{"compound": "rhombohedral Mn2Ti6NaO13", "space_group": "R-3, rhombohedral", "method": "PBE+U", "net magnetic moment μ [μB per atom]": 0.6}
{"compound": "orthorhombic CuAg2Co", "space_group": "Pmm2, orthorhombic", "system": "(001) plane strained biaxially by +3%", "method": "GGA-PBEsol", "net magnetic moment μ [μB per atom]": 0.4}